Computed values

Within DD-RSH-CAM, Pt at the Ti position (Pt(Ti)) in rhombohedral barium titanium oxide (space group R3m) is found to have a shortest Pt–O separation, defect charge +4 of 1.93 Å, an off-centre displacement of the Pt atom at charge +4 of 0.30 Å, a shortest Pt–O separation, defect charge +2 of 1.93 Å, an off-centre displacement of the Pt atom at charge +2 of 0.24 Å, a shortest Pt–O separation, defect charge +1 of 1.91 Å and an off-centre displacement of the Pt atom at charge +1 of 0.21 Å.

Pt on Ti's site in tetragonal PbTiO3 (space group P4mm) was studied in DD-RSH-CAM, where its shortest Pt–O separation, defect charge +1 equals 1.88 Å, its off-centre displacement of the Pt atom at charge +1 equals 0.46 Å, its shortest Pt–O separation, defect charge 0 equals 1.94 Å, its off-centre displacement of the Pt atom at charge 0 equals 0.37 Å, its shortest Pt–O separation, defect charge -2 equals 2.01 Å and its off-centre displacement of the Pt atom at charge -2 equals 0.28 Å.

Within DFT (r2SCAN), Pt in an interstitial position (Pt(i)) in C-type dysprosium(III) oxide is found to have a shortest Pt–O separation, defect charge +4 of 2.07 Å, a shortest Pt–O separation, defect charge 0 of 1.97 Å and a shortest Pt–Dy separation, defect charge -2 of 2.53 Å.